B33 ZrAl by DFT (r2SCAN) => charge-current spin polarization Pj (majority spin positive) 0.00 %, lowest Drude plasma frequency in any crystal direction 3.34 eV, maximum plasma frequency over all directions 6.06 eV, ρ × λ 13.1 10⁻¹⁶ Ω m², ρ0λ along the optimal transport axis 7.3 10⁻¹⁶ Ω m², resistivity times electron mean free path along the axis where the product is largest 22.2 10⁻¹⁶ Ω m²
chalcopyrite cadmium silicon diarsenide (I4̄2d) by r²SCANh => average volume per atom 23.8 Å^3/atom